Simulation summary

crystal; symmetry; method; result
Na6CeO5; I4mm, no. 107; r2SCAN shifted to the HSE06 gap; "photon energy hν at the 1 per micron onset of direct absorption 4.22 eV; computed absorption onset relative to the band gap 0.14 eV; photon energy hν at the 10 per micron onset of direct absorption 4.42 eV; direct optical absorption coefficient α at λ = 589 nm 0.00 per μm; ideal solar cell efficiency η (thickness L = 0.5 μm, direct absorption) 0.0 %"
AgC12N2H8Cl; C2; HSE; computed energy band gap 2.59 eV